Simulation summary

crystal  case  method  remark  result
an isolated pair of neutral N and Kr atoms  lowest electronic state found, relative to the separate atoms  scalar-relativistic PBE0  not checked against measurements  interaction energy ΔE$_{int}$ at 0.4 Å 1027.2 eV; interaction energy ΔE$_{int}$ at 0.45 Å 742.6 eV; interaction energy ΔE$_{int}$ at 0.5 Å 550.8 eV; interaction energy ΔE$_{int}$ at 0.6 Å 323.8 eV; interaction energy ΔE$_{int}$ at 0.7 Å 199.8 eV; interaction energy ΔE$_{int}$ at 0.8 Å 122.6 eV
free pair of neutral potassium and vanadium atoms  lowest potential curve found, separated-atom asymptote set to zero  scalar-relativistic CCSD(T)  not checked against measurements  interaction energy ΔE$_{int}$ at 0.6 Å 531.3 eV; interaction energy ΔE$_{int}$ at 0.7 Å 316.3 eV; interaction energy ΔE$_{int}$ at 0.8 Å 188.3 eV; interaction energy ΔE$_{int}$ at 0.9 Å 119.2 eV; interaction energy ΔE$_{int}$ at 1 Å 80.24 eV; interaction energy ΔE$_{int}$ at 1.1 Å 53.64 eV
free pair of neutral germanium and lead atoms  lowest potential curve found, separated-atom asymptote set to zero  scalar-relativistic MP2  not checked against measurements  interaction energy ΔE$_{int}$ at 0.8 Å 580.6 eV; interaction energy ΔE$_{int}$ at 0.9 Å 355.2 eV; interaction energy ΔE$_{int}$ at 1 Å 218.3 eV
free pair of neutral aluminum and tantalum atoms  lowest potential curve found, separated-atom asymptote set to zero  scalar-relativistic CCSD(T)  not checked against measurements; lacks spin-orbit coupling, which matters here  interaction energy ΔE$_{int}$ at 1.5 Å 13.88 eV; interaction energy ΔE$_{int}$ at 1.6 Å 8.937 eV; interaction energy ΔE$_{int}$ at 1.8 Å 3.210 eV; interaction energy ΔE$_{int}$ at 2.2 Å -0.928 eV; interaction energy ΔE$_{int}$ at 2.4 Å -1.707 eV